DFT results

* HfSe2, sheet, +1.6% in-plane biaxial strain: HSE06@PBE conduction band minimum below the vacuum level 4.55 eV
* Ti3S5Se, sheet: DFT-r2SCAN conduction band minimum below the vacuum level 5.69 eV